First-principles data

- amorphous indium gallium zinc oxide with an atomic ratio of In:Ga:Zn = 5:1:6, O atom (bonded to 2 In and 1 Zn; to 1 In and 2 Zn without the defect; 2.61 Å from the defect) at interstitial H (charge -1; as H on metal; nearest metals Zn at 1.7 Å, Zn at 1.7 Å, Zn at 1.8 Å, In at 2.9 Å and Zn at 3.3 Å): LAK on r²SCAN geometries (remark: such values missed their lab check; a learned potential made the glass; usually not the lowest form at this charge; includes a lasting rearrangement of the glass) C_Q (e²qQ/h) of ¹⁷O 3.32 MHz
- amorphous indium gallium zinc oxide with an atomic ratio of In:Ga:Zn = 2:2:1, O atom (bonded to 2 In and 1 Ga at 1.79 to 2.07 Å), defect-free, quenched sample 1: HSE06 on r²SCAN geometries (remark: such values missed their lab check; a learned potential made the glass) C_Q (e²qQ/h) of ¹⁷O 5.74 MHz
- amorphous InGaZnO4 (cooled at 270 K/ps), O atom (bonded to 2 In and 1 Ga; 3.30 Å from the defect) at interstitial H (charge +1; as a hydroxyl; nearest metals Zn at 2.4 Å, Zn at 2.5 Å, Ga at 2.6 Å, In at 2.8 Å and Zn at 2.8 Å): LAK on r²SCAN geometries (remark: such values missed their lab check; a learned potential made the glass; includes a lasting rearrangement of the glass) C_Q (e²qQ/h) of ¹⁷O 4.72 MHz
- amorphous indium gallium zinc oxide with an atomic ratio of In:Ga:Zn = 1:3:2, O atom (bonded to 2 In and 1 Ga; 3.00 Å from the defect) at interstitial H (charge -1; as a hydroxyl; nearest metals Zn at 2.6 Å, Ga at 2.6 Å, Ga at 2.7 Å, In at 3.3 Å and In at 3.3 Å): r²SCAN (remark: such values missed their lab check; a learned potential made the glass; metals trap two of the electrons, and in HSE06 such forms are almost never as stable as charge +1) C_Q (e²qQ/h) of ¹⁷O 5.17 MHz, quadrupole asymmetry parameter η 0.29
- amorphous indium gallium zinc oxide with an atomic ratio of In:Ga:Zn = 2:1:1, O atom (bonded to 1 In, 1 Ga and 1 Zn; 3.27 Å from the defect) at interstitial H (charge +1; as a hydroxyl; nearest metals In at 2.6 Å, In at 2.7 Å, In at 2.7 Å, Zn at 2.8 Å and Ga at 3.2 Å): HSE06 on r²SCAN geometries (remark: such values missed their lab check; a learned potential made the glass) C_Q (e²qQ/h) of ¹⁷O 6.22 MHz
- amorphous indium-gallium oxide (1:2 In:Ga), O atom (bonded to 1 In and 2 Ga at 1.85 to 2.07 Å) (the higher in coupling of 2 such), defect-free, quenched sample 1: r²SCAN (remark: such values missed their lab check; a learned potential made the glass) C_Q (e²qQ/h) of ¹⁷O 6.53 MHz, quadrupole asymmetry parameter η 0.28
- amorphous In-Ga-Zn oxide (In:Ga:Zn = 2:1:3), O atom (neighbours Zn at 1.92 Å (which has 4 O), Ga at 1.97 Å (5 O), In at 2.06 Å (5 O); 2.42 Å from the defect) at an O vacancy holding one H (charge -1; as H on metal; the missing O was bonded to 2 In and 2 Zn; nearest metals Zn at 1.9 Å, In at 1.9 Å, Zn at 2.3 Å, In at 2.6 Å and Zn at 3.7 Å): r²SCAN (remark: such values missed their lab check; a learned potential made the glass; it may ionize in a larger cell; metals trap two of the electrons, and in HSE06 such forms are almost never as stable as charge +1) C_Q (e²qQ/h) of ¹⁷O 4.56 MHz, quadrupole asymmetry parameter η 0.15
- amorphous indium gallium zinc oxide with an atomic ratio of In:Ga:Zn = 1:1:2, O atom (bonded to 1 In and 3 Zn; 3.33 Å from the defect) at an O vacancy (charge 0; the missing O was bonded to 1 In, 1 Ga and 2 Zn; nearest metals Zn at 1.6 Å, Zn at 1.7 Å, In at 2.1 Å, Ga at 2.9 Å and Ga at 3.7 Å): HSE06 on r²SCAN geometries (remark: such values missed their lab check; a learned potential made the glass; includes a lasting rearrangement of the glass) C_Q (e²qQ/h) of ¹⁷O 2.20 MHz
- amorphous indium-gallium oxide (3:1 In:Ga), O atom (bonded to 4 In; to 3 In without the defect; 3.67 Å from the defect) at an O vacancy holding one H (charge -1; as H on metal; the missing O was bonded to 1 In and 2 Ga; nearest metals Ga at 1.8 Å, In at 2.0 Å, Ga at 2.7 Å, Ga at 3.0 Å and Ga at 3.5 Å): HSE06 on r²SCAN geometries (remark: such values missed their lab check; a learned potential made the glass; it may ionize in a larger cell; metals trap two of the electrons, and in HSE06 such forms are almost never as stable as charge +1) C_Q (e²qQ/h) of ¹⁷O -2.51 MHz
- amorphous gallium-zinc oxide (1:5 Ga:Zn), O atom (bonded to 1 Ga and 3 Zn at 1.86 to 2.10 Å), defect-free, quenched sample 2: r²SCAN with semicore states (remark: such values missed their lab check; a learned potential made the glass) C_Q (e²qQ/h) of ¹⁷O -3.90 MHz
- amorphous In-Ga-Zn oxide (In:Ga:Zn = 2:1:2), O atom (bonded to 1 In, 1 Ga and 1 Zn; 3.28 Å from the defect) at an O vacancy holding one H (charge +1; as H on metal; the missing O was bonded to 3 In and 1 Ga; nearest metals Ga at 1.8 Å, In at 2.4 Å, In at 2.5 Å, In at 2.5 Å and Ga at 3.6 Å): HSE06 on r²SCAN geometries (remark: such values missed their lab check; a learned potential made the glass) C_Q (e²qQ/h) of ¹⁷O 4.64 MHz
- amorphous gallium-zinc oxide (5:1 Ga:Zn), O atom (bonded to 3 Ga; 2.86 Å from the defect) at interstitial H (charge -1; as H on metal; nearest metals Ga at 1.6 Å, Ga at 2.1 Å, Ga at 3.0 Å, Ga at 3.1 Å and Zn at 3.3 Å): r²SCAN (remark: such values missed their lab check; a learned potential made the glass; usually not the lowest form at this charge; includes a lasting rearrangement of the glass) C_Q (e²qQ/h) of ¹⁷O 6.06 MHz, quadrupole asymmetry parameter η 0.21
- amorphous In-Zn oxide (In:Zn = 1:1), O atom (bonded to 2 In and 2 Zn; 2.76 Å from the defect) at an O vacancy holding one H (charge +1; as H on metal; the missing O was bonded to 1 In and 3 Zn; nearest metals Zn at 1.9 Å, In at 1.9 Å, Zn at 2.1 Å, Zn at 2.6 Å and Zn at 3.3 Å): LAK on r²SCAN geometries (remark: such values missed their lab check; a learned potential made the glass) C_Q (e²qQ/h) of ¹⁷O 3.39 MHz
- amorphous indium-zinc oxide (1:5 In:Zn), O atom (bonded to 1 In and 3 Zn; 2.81 Å from the defect) (the higher in coupling of 2 such) at an O vacancy holding one H (charge -1; as H on metal; the missing O was bonded to 1 In and 3 Zn; nearest metals Zn at 1.8 Å, Zn at 2.2 Å, In at 2.3 Å, Zn at 2.5 Å and Zn at 3.1 Å): r²SCAN (remark: such values missed their lab check; a learned potential made the glass; it may ionize in a larger cell; metals trap two of the electrons, and in HSE06 such forms are almost never as stable as charge +1) C_Q (e²qQ/h) of ¹⁷O -1.50 MHz, quadrupole asymmetry parameter η 0.56
- amorphous In-Zn oxide (In:Zn = 1:3), O atom (bonded to 2 In and 2 Zn at 1.99 to 2.19 Å), defect-free, quenched sample 4: r²SCAN with semicore states (remark: such values missed their lab check; a learned potential made the glass) C_Q (e²qQ/h) of ¹⁷O 1.55 MHz
- amorphous indium gallium zinc oxide with an atomic ratio of In:Ga:Zn = 10:1:1, O atom (bonded to 3 In and 1 Zn at 2.00 to 2.49 Å), defect-free, quenched sample 1: r²SCAN with semicore states (remark: such values missed their lab check; a learned potential made the glass) C_Q (e²qQ/h) of ¹⁷O 1.77 MHz
- amorphous indium gallium zinc oxide with an atomic ratio of In:Ga:Zn = 1:1:4, O atom (bonded to 1 In and 3 Zn at 1.97 to 2.16 Å), defect-free, quenched sample 3: LAK on r²SCAN geometries (remark: such values missed their lab check; a learned potential made the glass) C_Q (e²qQ/h) of ¹⁷O 2.04 MHz
- amorphous In-Ga-Zn oxide (In:Ga:Zn = 4:2:3), O atom (bonded to 4 Zn; 2.91 Å from the defect) at interstitial H (charge -1; as a hydroxyl; nearest metals Ga at 2.3 Å, Zn at 2.5 Å, Zn at 2.5 Å, Zn at 2.5 Å and Ga at 2.6 Å): HSE06 on r²SCAN geometries (remark: such values missed their lab check; a learned potential made the glass; it may ionize in a larger cell; metals trap two of the electrons, and in HSE06 such forms are almost never as stable as charge +1) C_Q (e²qQ/h) of ¹⁷O -2.35 MHz
- amorphous gallium-zinc oxide (2:1 Ga:Zn), O atom (bonded to 2 Ga and 1 Zn; 3.70 Å from the defect) at interstitial H (charge -1; as H on metal; nearest metals Ga at 1.7 Å, Ga at 1.8 Å, Ga at 3.2 Å, Ga at 3.3 Å and Ga at 3.6 Å): HSE06 on r²SCAN geometries (remark: such values missed their lab check; a learned potential made the glass; usually not the lowest form at this charge; includes a lasting rearrangement of the glass) C_Q (e²qQ/h) of ¹⁷O 5.16 MHz